First-principles data

L12 Ag3In, (111) surface, film thickness 4.8 Å
functional: DFT (PBEsol)
work function: 4.38 eV

HfZr2Ti3N6 (C2/m), (100) surface, film thickness 4.7 Å
functional: DFT (PBEsol)
work function: 3.09 eV

ordered Zr0.5Ti0.5Si2 (F222), (110) surface, film thickness 6.4 Å
functional: DFT (PBE)
work function: 3.97 eV

RbZrFeAs2 (I-4m2), (100) surface, 8.4 Å film
functional: DFT (PBEsol)
work function: 3.49 eV

Ni2In3 (P-3m1), (0001) surface, film thickness 10.5 Å
functional: DFT-LDA
work function: 4.38 eV

PtCuAl4 (I422), (100) surface, film thickness 12.2 Å
functional: WC
work function: 4.17 eV

Li4NiPdAs4 (C2/m), (100) surface, film thickness 12.6 Å
functional: PW91
work function: 3.36 eV

AgAl5 (C2/m), (100) surface, film thickness 14.0 Å
functional: DFT (PBEsol)
work function: 4.10 eV

NbFeSb (F-43m), (110) surface, film thickness 8.3 Å
functional: DFT (PBEsol)
work function: 4.26 eV

NiCu (P-6m2), (11-20) surface, 4.9 Å film
functional: DFT (PBEsol)
work function: 4.67 eV

CrB-type CaSi (Cmcm), (001) surface, film thickness 13.5 Å
functional: rVV10
work function: 3.44 eV

ordered In0.25Al0.75 (P63/mmc), (0001) surface, film thickness 12.8 Å
functional: RPBE
work function: 3.64 eV

In2Ga (Fmmm), (010) surface, film thickness 9.5 Å
functional: PW91
work function: 3.79 eV

AuCuSb2, (10-10) slab, about 11 Å thick, with silver in place of the outermost antimony
functional: PBE+D3
work function: 4.47 eV

Ni2GeSi (Pmc21), (010) surface, 5.6 Å film
functional: optB86b-vdW
work function: 4.58 eV

Cr3B4 (Immm), (100) surface, film thickness 5.8 Å
functional: DFT (r2SCAN)
remark: doubtful
work function: 4.66 eV
measured: Cr3B4 (Immm): work function = 3.12 eV (extrapolated to 0 K from linear high-temperature dependence)